Calculated properties

Within rev-vdW-DF2, the reaction Ti(HN(CH3)2)CpN* → TiCpN* + HN(CH3)2* on N/Ti-terminated TiN(100) is found to have a stretched Ti-N bond length in the TS geometry (bond breaking) of 3.82 Å, a magnitude of the imaginary vibrational wavenumber at the saddle point, slab kept rigid of 28 1/cm, a q<sub>Bader</sub>(ads) at the TS of -0.17 e and a ZPE correction to the forward barrier of -0.03 eV.